We ran hybrid DFT (HSE06) on a Ge vacancy neighboring a F interstitial defect in zinc blende Si₀.₅Ge₀.₅ [F4̄3m, cubic] (an ordered alloy, charge -2, spin 1/2, about Cs symmetry, nucleus: Ge with 3 Si at 2.39 to 2.45 Å, with the most spin, mean of 2 alike) (remark: the isotropic part lacks core polarization) and found that its isotropic ⁷³Ge hyperfine constant is -217 MHz and its anisotropic ⁷³Ge hyperfine coupling constant b (A∥ = a + 2b) is -9.32 MHz.